{"compound": "rock salt ZnS with Mg on 25% of the cation sites", "system": "stress-free, one quasi-random Zn36Mg12S48 cell", "method": "r2SCAN+rVV10", "remark": "this method missed its lab check", "energy relative to the wurtzite phase [meV per formula unit]": 388.1}
{"compound": "a-GeSe", "system": "reaction Ge-Se + NH3 → Ge-NH2 + H-Se of one molecule with one Ge-Se bond, at a typical bond of length 2.4 Å, where the Ge under attack has 2 Se and 2 Ge neighbors and the departing Se has 2 Ge, at 96° to the bond", "method": "PBE0-D3(BJ) on r2SCAN+rVV10 geometries", "remark": "a learned potential made the glass; the highest of 2 saddles; the attacked bond doesn't fully break", "calculated gap of the cell at Γ (at the transition state) [eV]": 2.02}
{"compound": "fluorinated monoclinic HfO2(-111) at a coverage of 18.3 F nm⁻²", "system": "one impact of a neutral 25 eV Ar atom, off-normal angle 55°, line of incidence missing F at 1.2 Å above the top by 1.85 Å and F at 0.9 Å above the top by 0.91 Å, substrate at 0 K, z measured downward from the highest host atom, z < 0 above", "method": "r2SCAN molecular dynamics", "remark": "one trajectory, not a mean", "depth of the projectile (at 1.2 fs) [Å]": -5.04, "depth of the projectile (at 7.1 fs) [Å]": -4.67, "depth of the projectile (at 13 fs) [Å]": -4.29, "depth of the projectile (at 18.9 fs) [Å]": -3.92, "depth of the projectile (at 24.8 fs) [Å]": -3.56, "depth of the projectile (at 30.8 fs) [Å]": -3.20}
{"compound": "the reaction CH3CCC(CH3)O* → CH3CCCCH3* + O* on Co/Si-terminated CoSi2(110)", "method": "RPBE//rev-vdW-DF2", "remark": "the saddle has no imaginary mode on a rigid slab", "activation barrier from the adsorbed reactant [eV]": 1.11, "energy of the transition state relative to the gas-phase reactant [eV]": -0.67}
{"compound": "4H-SiC", "system": "interstitial nitrogen atom next to silicon-site arsenic, minimum-energy configuration at every charge state", "method": "DD-r2SCAN", "remark": "not checked against measurements", "lowest principal value of the elastic dipole (positive if it expands the crystal) (charge +1, Fermi level at the valence band top) [eV]": 9.6, "middle principal value of the elastic dipole (positive if it expands the crystal) (charge +1, Fermi level at the valence band top) [eV]": 12.4, "highest principal value of the elastic dipole (positive if it expands the crystal) (charge +1, Fermi level at the valence band top) [eV]": 36.0}
{"compound": "SiF3–OSiH3 + H3O⁺(aq) (Si–O acid hydrolysis, SiO2 cluster model)", "system": "1 additional explicit water molecule(s), etchant 1 mol/L, associative pathway", "method": "r2SCAN-D4/SMD//B3LYP-D4", "remark": "this method missed its lab check; a structure keeps a stray imaginary mode; with so few waters the separated reactants lie too high, so the etchant seems too reactive", "Gibbs energy of the second intermediate relative to the separated reactants (adduct, 25 °C) [kJ/mol]": 81.0}
{"compound": "Ge(100)-(2×1) with every dimer capped by one OH and one H, the OH groups aligned on one side of the row", "system": "Al atom (in C4H10AlO; bonded to O and C, and to 2 O of the surface) of the adsorbed product of the step O-H* + AlMe2(OiPr) → O-AlMe(OiPr)* + CH4, at a coverage of 0.78/nm²", "method": "HSE06 ΔSCF on r2SCAN+rVV10 geometries", "remark": "not checked against measurements; the product may have lower forms", "core-level Al 2p3/2 binding-energy shift (relative to Al bonded to O and 2 C in gaseous AlMe2(OiPr)) [eV]": -1.65}
{"compound": "V_Ge near the SiO2/Si0.5Ge0.5(001) interface with Si0.5Ge0.5 coherently strained to Si", "system": "2.1 Å deep on the Si0.5Ge0.5 side of interface 1, site with 2 Ge and 2 Si bonds, E_F = E_VBM(Si0.5Ge0.5), μ from Ge", "method": "r2SCAN meta-GGA", "remark": "one site in one model; the defect moves or rebonds away from this site; the carrier is trapped on other atoms nearby; its rebonding leaves an atom further out short of a bond; not checked against measurements", "formation energy (charge -1) [eV]": 1.77}
{"compound": "aqueous cleavage of the Si-C bond of the corner unit SiH-CH2 of the Si4(CH2)6 cage, H-terminated at its other corners (cluster model of SiC), by OH⁻", "system": "with 3 extra water molecules treated explicitly, 1 mol L⁻¹ etchant, direct pathway involving no adduct", "method": "ωB97M-V/C-PCM//B3LYP-D4", "remark": "this method missed its lab check", "Gibbs energy barrier at 25 °C (largest rise from the reactants or any minimum reached first) [kJ/mol]": 134.9, "log10 of the Eyring rate per bond in s⁻¹ (25 °C, 1 mol/L of etchant)": -10.8}
{"compound": "WC", "space_group": "P-6m2", "system": "interstitial P, P takes a site of C and pushes that atom out, under 1 bar each of PH3 and H2, if no compound forms", "method": "PBEsol on rescaled r2SCAN geometries", "remark": "not checked against measurements; the small cell strains the interstitial, raising its energy", "log10 of the solubility in P atoms per host atom (100 °C)": -76.8, "log10 of the solubility in P atoms per host atom (400 °C)": -42.3, "log10 of the solubility in P atoms per host atom (800 °C)": -26.1}
{"compound": "pristine Ru(0001) after an uptake of 1.3 S atoms nm⁻²", "system": "recoil ejection of S from the surface, single recoil event of 6.482 eV, outermost S knocked outward at 0° to the surface normal, 3 S-Ru bonds to the substrate, 0.76 nm² supercell at 0 K", "method": "r2SCAN molecular dynamics", "kinetic energy of the S along the normal (at 8.76 fs) [eV]": 5.23, "kinetic energy of the S along the normal (at 19.39 fs) [eV]": 3.13, "kinetic energy of the S along the normal (at 33.94 fs) [eV]": 1.48, "kinetic energy of the S along the normal (at 51.18 fs) [eV]": 0.79, "kinetic energy of the S along the normal (at 80.8 fs) [eV]": 0.38}
{"compound": "monoclinic ZrO2", "space_group": "P21/c", "system": "Mg on Zr's site next to Ti on Zr's site, in its lowest form at each charge", "method": "DD-r2SCAN", "remark": "the pair may not be bound; its two charges lie on unlike sites or axes; not checked against measurements", "transition level above valence band (-2/-3) [eV]": 4.62, "pressure coefficient of the transition level's height above the valence band (-2/-3) [meV/GPa]": 27, "pressure coefficient of the transition level's depth below the conduction band (-2/-3) [meV/GPa]": -25}
{"compound": "Cd(OH)(H2O)2-SH + Br2 reaction in water (Cd–S bond oxidation, cluster model of CdS)", "system": "3 additional explicit water molecules, 1 M etchant, stepwise oxidation", "method": "ωB97M-V/C-PCM//B3LYP-D4", "remark": "this method missed its lab check; the metal has fewer neighbors than in many solids, so may react far more easily than its film; the metal may hold too few waters; ωB97M-V's barriers on metals are below measured ones", "Gibbs energy barrier at 25 °C (largest rise from the reactants or any minimum reached first) [kJ/mol]": 35.6, "log10 of the Eyring rate per bond in s⁻¹ (25 °C, 1 mol/L of etchant)": 6.5}
{"compound": "H interstitial near SiO2 on both polar faces of Al0.25Ga0.75N", "system": "2.4 Å into the amorphous SiO2 from interface 1, the metal face, (0001), of Al0.25Ga0.75N against SiO2, bonded to 1 O at charge +1, bonded to 1 Al + 1 Si at charge -1", "method": "r2SCAN meta-GGA", "remark": "one site in one model; one charge is only metastable; the H stays a proton, with its electrons on the stack's own atoms; the same calculation in HSE06 missed its lab check", "transition level above valence band of Al0.25Ga0.75N (+1/0) [eV]": 3.25}
{"compound": "clean (111)-oriented copper surface", "system": "one impact of a neutral 50 eV Ar atom, normal incidence, impact line 1.39 Å from one top Cu atom and 1.43 Å from another top Cu atom, slab at 0 K", "method": "r2SCAN molecular dynamics", "remark": "one trajectory, not a mean", "greatest depth of the Ar (below the host's highest atom, negative above it) [Å]": 0.85, "closest approach of the projectile to any Cu atom [Å]": 1.45, "greatest recoil energy of any of the slab's Cu atoms [eV]": 15.16}
{"compound": "step Si3H8* → SiH3SiH2SiH2* + H* on Si-precovered CsCl-type RuSi(110) (Ru/Si termination, 14.4 Si nm⁻²)", "system": "surface cell area 0.97 nm²", "method": "rev-vdW-DF2", "remark": "this method missed its lab check on clean surfaces' barriers; the clean surface was searched harder than the layer; it binds differently on the clean surface", "energy of the transition state less that on the clean surface, both relative to the gas [eV]": 3.30}
{"compound": "amorphous indium zinc oxide with an atomic In:Zn ratio of 1:5", "system": "Zn atom (bonded to 5 O; 3.38 Å from the defect) at an O vacancy (charge 0; the missing O was bonded to 2 In and 2 Zn; nearest metals In at 1.5 Å, Zn at 2.0 Å, In at 2.5 Å, Zn at 2.5 Å and Zn at 3.3 Å)", "method": "HSE06 on r2SCAN geometries", "remark": "such values missed their lab check; a learned potential made the glass; includes a lasting rearrangement of the glass", "quadrupole coupling C_Q of ⁶⁷Zn [MHz]": -21.7}
{"compound": "pre-reaction complex of the gas-phase protolysis Zr(NH2)F3 + NH3 → Zr(NH2)2F2 + HF", "system": "singlet state", "method": "ωB97X-D3(BJ)", "H-F distance (bond that the reaction forms) [Å]": 2.87, "H-F Mayer bond order (bond that the reaction forms)": 0.00}
{"compound": "amorphous indium zinc oxide with an atomic In:Zn ratio of 2:1", "system": "Zn atom (bonded to 4 O at 1.92 to 2.10 Å), defect-free, melt-quenched sample 5", "method": "HSE06 on r2SCAN geometries", "remark": "such values missed their lab check; a learned potential made the glass", "quadrupole coupling C_Q of ⁶⁷Zn [MHz]": 22.7}
{"compound": "bare rutile-type SnO2(110)", "system": "band of the Sn-O stretch of O bonded to Hf and two Sn (mixed with the skeletal bend at Hf bonded to three Cl and three O; skeletal bend at Sn bonded to six O; one mode per cell) at the reacting site after the step HfCl4 → HfCl3* + Cl*, cell area 1.3 nm²", "method": "r2SCAN+rVV10", "remark": "such values missed their lab check in r2SCAN+rVV10; the product may have lower forms; less sure, as it couples to atoms that were held", "harmonic wavenumber [cm-1]": 480}
{"compound": "HfZrO4", "space_group": "Pc", "system": "Sr on Hf's site next to a vacancy of O, polar orthorhombic phase, Hf and Zr in alternate (001) planes, charge +1, spin 1/2, on the O site with 2 Hf and 1 Zr at a mean 2.11 Å, about C1 symmetry, nucleus: O with 1 Hf at 2.11 Å, 2 Zr at 2.17 to 2.18 Å and 1 Sr at 2.72 Å, 2.67 Å from the atom with the most spin", "method": "HSE06 hybrid DFT", "remark": "this charge is never the stable one", "isotropic ¹⁷O hyperfine coupling a [MHz]": -5.14, "axial ¹⁷O hyperfine coupling b (A∥ = a + 2b) [MHz]": -3.21, "net spin on the atom (in its Voronoi cell) [electrons]": 0.017, "net s spin on the atom (in its PAW sphere) [electrons]": 0.001, "net p spin on the atom (in its PAW sphere) [electrons]": 0.015}
{"compound": "ligand substitution in aqueous medium ([Ru(OH)4(H2O)2] + H⁺ + HSO4⁻ ⇄ [RuO(SO4)(H2O)4] + H2O)", "system": "ligand, in any protonation state: sulfate", "method": "r2SCAN-D4/SMD//B3LYP-D4 with 12 explicit outer waters", "remark": "not checked against measurements, and ωB97M-V/SMD's mean absolute error on binding constants is 2.5 log units", "log10 of the equilibrium constant at 25 °C": -0.6}
{"compound": "polar Pca2₁ HfO2 with cation-site fractions of 3.12% Mg and 6.25% Nb", "system": "0 GPa, one Hf29Nb2MgO64 quasirandom supercell, spatially uniform +P to −P switching, tetragonal pathway", "method": "DFT-LDA", "remark": "the same calculation in r2SCAN+rVV10 missed its lab check; real films switch at far lower fields", "intrinsic coercive field from the path's steepest slope (forward) [MV/cm]": 16.3, "intrinsic coercive field from the path's steepest slope (backward) [MV/cm]": 17.2}
{"compound": "the intermediate in the aqueous oxidation of the Si-H bond of SiH2(CH3)-H (a cluster model of hydrogen-rich SiC or SiCO) by HO2⁻", "system": "3 further explicit waters, etchant at 1 mol/L, multistep oxidation; at this point: adduct", "method": "ωB97M-V/SMD//B3LYP-D4", "Si-H Wiberg bond order (bond to the leaving group)": 0.82, "intrinsic atomic orbital charge on the central Si [e]": 0.83, "intrinsic atomic orbital charge on the leaving H [e]": -0.28, "Si-O Wiberg bond order (new bond)": 0.25}
{"compound": "bare Rh(111)", "system": "C atom (in CH3; bonded to 3 H, and to 3 Rh of the surface; one of 2 alike) of the adsorbed product of the step AlMe2* → AlMe* + Me* (earlier: AlMe3 monomer dissociates at its bond to Me), coverage 1.01 per nm²", "method": "PBEsol ΔSCF on r2SCAN+rVV10 geometries", "remark": "not checked against measurements; the product may have lower forms", "core-level C 1s binding-energy shift (relative to C bonded to 3 H and Al in gaseous AlMe3, after adding the adsorbate-free surface's work function) [eV]": -0.09}
{"compound": "bare Si0.5Ge0.5(100) surface, buckled-dimer p(2×2) phase", "system": "etch step (*Ge)2(*SiCl)GeCl → the surface without it + GeCl2(g) (GeCl2 leaving, with its neighbour's Cl; once the site has reacted with 1 Cl2), 1.22 nm² surface cell", "method": "HSE06-D3(BJ)//r2SCAN+rVV10", "remark": "r2SCAN+rVV10 missed its lab check on barriers; for the first to leave a perfect terrace; one random arrangement of the alloy; the products lie above the transition state; the saddle covers only part of the step; the saddle may be that of another motion", "activation barrier [eV]": 2.81, "overall barrier (largest rise from any state to a later one, desorption included) [eV]": 5.08}
{"compound": "α-cristobalite SiO2(101) with 2.4 OSiMe3 and 2.4 OH per nm²", "system": "Mo atom (in a molecule with no bond to the surface; bonded to 4 N) of intact adsorbed Mo(NtBu)2(NMe2)2, coverage 0.61 per nm²", "method": "PBEsol ΔSCF on r2SCAN+rVV10 geometries", "remark": "its lab check passed, but had no case like this; one of several forms of this termination; its calibration, in a metal, may not carry over; less sure for a transition metal in a compound", "core-level Mo 3d5/2 binding energy (from the vacuum level of the adsorbate-free surface, calibrated to one measured line) [eV]": 234.18}
{"compound": "intermediate formed when BBr3 undergoes gas-phase ligand exchange with TiCl4 to yield BBr2Cl and TiBrCl3", "system": "singlet state, old and new bonds both present", "method": "r2SCAN-D4//ωB97X-D3(BJ)", "remark": "not checked against measurements", "enthalpy at 298 K relative to the separated reactants [kJ/mol]": 25.9}
{"compound": "wurtzite ZnO", "space_group": "P63mc", "system": "Cu on Zn's site next to S on O's site, charge 0, spin 1/2, about Cs symmetry, nucleus: O with 4 Zn at 1.97 to 1.98 Å, 5.4 Å from the atom with the most spin", "method": "HSE06 hybrid DFT", "remark": "the sign means little, as η is near 1", "quadrupole coupling eQVzz/h of ¹⁷O [MHz]": -0.46, "field-gradient asymmetry η": 0.97}
{"compound": "amorphous oxide with a metal composition of In:Ga:Zn = 1:4:1", "system": "Ga atom (bonded to 4 O at 1.82 to 1.88 Å) (the highest in coupling of 3 such), defect-free, melt-quenched sample 6", "method": "r2SCAN meta-GGA", "remark": "such values missed their lab check; a learned potential made the glass", "quadrupole coupling C_Q of ⁷¹Ga [MHz]": 31.6, "field-gradient asymmetry η": 0.46}
{"compound": "gaseous InCl3(NHMe2)", "system": "name: trichloro(dimethylamine)indium", "method": "G0W0@ωB97X-D3(BJ)//ωB97X-D3(BJ)", "binding energy of occupied level 1 (counted from the highest, with levels of like energy grouped) [eV]": 11.3}
{"compound": "rhombohedral TiBaO3", "system": "oxygen-site bromine", "method": "DD-RSH-CAM", "remark": "a further charge may be stable; this method missed its lab check", "highest stable charge [e]": 1, "lowest stable charge [e]": 0.00}